Calculated properties

According to LDA+SOC, CuFePb (P4/nmm) has a net magnetic moment of 0.7 μB/atom. According to r²SCAN+SOC, Mn₅GaAl₄ (P4/mmm, #123) has a net magnetic moment of 1.6 μB/atom. At the r2SCAN level, Co2Ag2Cu3 (R3m) (at 9 GPa) shows a net magnetic moment of 0.5 μB/atom. At the v2-sregTM level, MnPd₅As (P4/mmm, #123) (-2% biaxial strain parallel to (001)) (remark: not the ground state) shows a net magnetic moment of 0.0 μB/atom. According to BEEF-vdW, Ni₁₂MgSi₃ (P4/mmm, #123) has a net magnetic moment of 0.1 μB/atom. According to r2SCAN, MnCo₂Ni₉ (P4/mmm, #123) (at p = 4 GPa) has a net magnetic moment of 1.2 μB/atom. According to PBEsol+SOC, Pd₅Mn₂Sb (I4/mmm, #139) (remark: not the ground state) has a net magnetic moment of 1.1 μB/atom. At the LDA level, AlB2-type CrB₂ shows a net magnetic moment of 0.2 μB/atom. At the WC level, NiVO₄ (P2/c, #13) (at p = 1.5 GPa) shows a net magnetic moment of 0.2 μB/atom. According to SOGGA, Co₄Pd₅ (I4/mmm, #139) has a net magnetic moment of 1.0 μB/atom. According to rVV10, CoPt₂In₃ (P3̄m1, #164) has a net magnetic moment of 0.2 μB/atom. According to HSE06, Co₃Pd (P6̄m2, #187) (FM ordering) has a net magnetic moment of 1.5 μB/atom. At the PBEsol+SOC level, RuCoCuAl (P4mm, #99) (under +2.25% shear between [001] and [110]) shows a net magnetic moment of 0.4 μB/atom. According to mBEEF, PuOs₂Si₂ (I4/mmm, #139) has a net magnetic moment of 1.0 μB/atom. At the PBEsol level, CuSiO₃ (R3̄, #148) shows a net magnetic moment of 0.2 μB/atom. According to LDA, Co₅Al₄ (I4/mmm, #139) (-1.5% biaxial strain parallel to (001)) has a net magnetic moment of 0.2 μB/atom. At the PBEsol level, Fe₅GaIn₂ (P4/mmm, #123) shows a net magnetic moment of 1.3 μB/atom. According to PBEsol, V₃HfCN₃ (P4/mmm, #123) (fixed Ti₃HfCN₃ cell) has a net magnetic moment of 0.0 μB/atom. At the PBEsol level, graţianite (MnBi₂S₄) (opposite spins on successive (001) layers) shows a net magnetic moment of 0.0 μB/atom. At the r²SCAN+SOC level, TaMnIr₂ (P4/mmm, #123) (++− spin pattern) shows a net magnetic moment of 0.2 μB/atom. At the PBEsol level, double perovskite Ba₂MnWO₆ (Fm3̄m, #225) (remark: not the ground state) shows a net magnetic moment of 0.5 μB/atom. At the HSE06 level, MnCo₂Zn (Fm3̄m, #225) shows a net magnetic moment of 1.8 μB/atom. At the LDA level, MnTe2 (R-3m) (-2.4% biaxial strain in the (0001) plane) shows a net magnetic moment of 0.9 μB/atom. At the PBEsol level, L12 Mn₃Ge (+0.8% biaxial strain parallel to (111)) shows a net magnetic moment of 1.3 μB/atom. As measured, unstrained Mn3Ge (D0_22, I4/mmm) has a saturation moment per atom of 0.23 μB (298 K, composition Mn3.4Ge). At the HSE06 level, V₃S₂Te₄ (P3m1, #156) (opposite spins on successive (112̄0) layers) shows a net magnetic moment of 0.0 μB/atom. At the PBEsol level, Mn₄GaC₂As (P6̄m2, #187) (FM ordering) shows a net magnetic moment of 0.8 μB/atom. At the r2SCAN level, Mg₂ScNi₉ (R3̄m, #166) (-1% biaxial strain parallel to (0001)) shows a net magnetic moment of 0.2 μB/atom. According to PBEsol, MnCdZn2 (I4/mmm) has a net magnetic moment of 0.0 μB/atom. According to vdW-DF2, Sc₅Co₄Ga (P4/mmm, #123) has a net magnetic moment of 0.1 μB/atom. At the r2SCAN level, Fe₈Ag (I4/mmm, #139) (-3.6% (001) biaxial strain, out-of-plane dimension fixed) shows a net magnetic moment of 2.3 μB/atom. According to TM, DyIBr (P2₁/m, #11) has a net magnetic moment of 1.4 μB/atom. According to LDA, CeCoSb₂ (P4/nmm, #129) (spin spiral with a rotation angle of 90°) has a net magnetic moment of 0.0 μB/atom.